Task: estimate the HSE06 with spin-orbit coupling result for TlTeS (No. 1).
Answer: proportion of conduction band edge spin polarization along one axis, HSE06 hybrid functional 63 %, CBM spin splitting (HSE06) 7 meV, energy gap Eg from the HSE06 hybrid functional with spin–orbit interaction 1.20 eV, fraction of the valence-band-edge spin texture along a single axis (HSE06) 99 %, valence-band-edge spin splitting calculated with HSE06 71 meV and linear spin-splitting coefficient at the valence band maximum (HSE06) 0.59 eV Å

Task: estimate the DFT (r2SCAN) result for Ti3O5 (C2/m).
Answer: E_f -3.22 eV/atom
In the lab, Ti3O5 (C2/m) shows a formation enthalpy of -2459.2 kJ/mol, or -3.1859 eV/atom (A (low-temperature solid), 298 K).

Q: What does anisotropic Eliashberg theory in r2SCAN give for Zr₂BN (No. 63)?
A: The anisotropic Eliashberg Tc (r2SCAN, with any spin-orbit correction) is 1.5 K.

Task: estimate the Boltzmann equation in r2SCAN+rVV10 result for Zn2SiSe4 (I-42m).
Answer: relative coherence contribution to the lattice thermal conductivity at room temperature (BTE, r2SCAN) 1.00 %, κL,max/κL,min at room temperature (r2SCAN, BTE) 1.53, 300 K lattice thermal conductivity (LTC) in the lowest-κ direction from r2SCAN Boltzmann transport calculations 6.54 W/m-K, r2SCAN Boltzmann-equation mean phonon linewidth relative to frequency at room temperature 1.00 % and orientation-averaged phonon thermal conductivity at room temperature from r²SCAN Boltzmann transport calculations 7.69 W/m-K

Q: What does r2SCAN, of the electrons alone, at long wavelengths give for zinc-blende CaTe?
A: The birefringence magnitude is 0.000 and the refractive index (RI) is 1.985.

Q: What does DFT (r2SCAN) give for Zr₃InN₂ (No. 194)?
A: The minimum plasma frequency over all directions is 2.48 eV, the highest Drude plasma frequency along any direction is 2.76 eV, the intraband plasma frequency for a-axis polarisation is 2.76 eV, the b-axis plasma frequency is 2.76 eV, the c-axis plasma energy ħω_p is 2.48 eV and the vF (rms) is 2.96 10⁵ m/s.

Task: estimate the the Boltzmann equation for a metal (on r2SCAN's electron-phonon coupling, with PBEsol's spin-orbit correction) result for Th3P4-type La₃Te₄.
Answer: 300 K mean free path of conduction electrons 1.3 nm, phonon-limited electrical resistivity at room temperature 271.71 μΩ cm, r2SCAN resistivity of a square wire of width 8 nm at room temperature, including any spin-orbit correction 302.3 μΩ cm, electron Drude lifetime τD at room temperature from r2SCAN, with spin–orbit correction if any 4.6 fs, resistivity along the most resistive direction divided by that along the least resistive (r²SCAN, any spin-orbit correction included) 1.00 and electrical resistivity due to phonon scattering at room temperature in the direction of highest conductivity (r²SCAN plus any spin-orbit coupling correction) 271.71 μΩ cm
In the lab, La3Te4 (I-43d) shows a resistivity of 250 μΩ cm (300 K).

Task: estimate the vdW-DF-cx result for As₃Se₂ (No. 166).
Answer: total magnetic moment per atom 0.00 Bohr magnetons per atom

Q: What does r2SCAN+D4 give for P₂Te₃ (No. 166)?
A: The shear modulus G is 23 GPa and the elastic modulus is 57 GPa.

Q: What does DFT (r2SCAN) give for a (101) slab of ZnLa₆Si₂ (No. 71)?
A: The surface energy σ is 0.80 J/m².

Task: estimate the DFT (r2SCAN) result for GaAg₃Sc₄ (No. 229).
Answer: E_f -0.38 eV/atom

Task: estimate the DFT (r2SCAN) result for the (11-23) surface of Fe3Ge2 (P-6m2).
Answer: surface energy σ 1.36 J/m²

Q: What does r2SCANh give for TiCdLi₂O₄ (No. 13)?
A: The static relative permittivity is 53.7.

Q: What does hybrid DFT (HSE06) give for YInS3 (P21/m)?
A: The calculated E_gap is 2.99 eV.

Q: What does r2SCAN with the coupling to phonons give for ZrCaAs₂ (No. 166)?
A: The r2SCAN electronic specific heat coefficient γ, including any spin-orbit correction is 1.31 mJ/(mol K²).

Q: What does phonons at Γ and the response to a field (r2SCAN) give for diamond cubic Si (Fd-3m) (temperature: 600, bands: hse06, carriers: holes, doping: 19)?
A: The static dielectric constant used in AMSET is 11.7.

Q: What does r2SCAN+rVV10 give for Ir₂Mn (No. 139)?
A: The total magnetic moment per atom is 0.00 Bohr magnetons per atom.

Task: estimate the hybrid DFT (HSE06) result for PrLuO3 (Pnma) (remark: 4f levels left out).
Answer: calculated min. direct gap 6.22 eV

Task: estimate the AMSET without the carriers' screening of phonons (r2SCAN's bands fitted to HSE06's, with spin-orbit coupling) result for SnP₂Se₆ (No. 146).
Answer: μp at 900 K from AMSET 2 cm²/Vs, peak thermoelectric power factor (PF) for holes calculated with AMSET at 900 K 6.3 μW/(cm K²), thermoelectric power from AMSET for 10¹⁹ holes/cm³ at 900 K 549 μV K⁻¹, figure of merit zT at 900 K and optimal hole doping, using an assumed value of κl 0.49, μh (AMSET, 900 K, second-best axis) 4 cm²/Vs and hole POP scattering rate at 900 K (undoped crystal) 352.0 per ps

Task: estimate the r2SCAN+U result for Li₂CoC₂O₆ (No. 14).
Answer: largest atom-resolved magnetic moment 2.62 Bohr magnetons, magnetic polarization J 0.00 T and energetic preference for ferromagnetism over the lowest-lying alternative ordering -1 meV per magnetic atom

Task: estimate the DFT (r2SCAN) result for ZnScGaO4 (P2/m).
Answer: E_f -2.59 eV/atom

Q: What does phonons alone in r2SCAN, at 300 K give for Cu₄Mg₈Ca (No. 139)?
A: The electron mean free path λ at room temperature (r2SCAN, with any SOC correction) is 14.3 nm and the phonon-limited electrical resistivity at room temperature is 10.58 μΩ cm.

Task: estimate the r2SCAN+rVV10, with independent particles result for Bi₂Sn₂Hg (No. 139).
Answer: thin-film extinction coefficient (k) at λ = 248 nm 2.86 and thin-film refractive index (n) at λ = 248 nm 0.88

Task: estimate the r2SCAN+rVV10 result for CdCuSeI (No. 33).
Answer: crystal density 5.72 g/cc, energy relative to competing phases 81 meV per atom and cohesion energy 2.83 eV/atom

Task: estimate the DFT (r2SCAN) result for a (101) slab of Ga₂Nb₃ (No. 127).
Answer: vacuum work function 3.89 eV

Task: estimate the r2SCAN+rVV10 result for Tl4SnSe4 (P21/c).
Answer: incompressibility 25 GPa

Q: What does optB86b-vdW give for TaSb₂ (No. 12)?
A: The crystal density is 10.39 g/cc, the energy relative to competing phases is -51 meV per atom and the Fermi-level density of states is 0.13 per eV per atom.

Q: What does DFT (r2SCAN) give for the (101) surface of HoWC2 (Pnma)?
A: The surface energy σ is 2.03 J/m².

Task: estimate the DFT (r2SCAN) result for Sn₂CaO₄ (No. 74).
Answer: total magnetic moment per atom 0.00 Bohr magnetons per atom

Task: estimate the DFT (r2SCAN) result for SnPtLu (No. 189).
Answer: electron-phonon resistivity at 300 K 30.0 μΩ cm

Task: estimate the r2SCAN+rVV10 result for a (213̄0) slab of SnTi₂ (No. 194).
Answer: surface energy σ 1.78 J/m²

Q: What does r2SCAN+U with independent particles and r2SCAN+U's gap give for V₃K₂O₈ (No. 100) (gap: own, wavelength: 589, thickness: 100)?
A: The abs. coeff. (589 nm) is 4.66 per μm, the maximum theoretical power conversion efficiency (PCE) of a solar absorber layer 100 nm thick is 14.4 % and the independent-particle electronic dielectric constant is 4.08.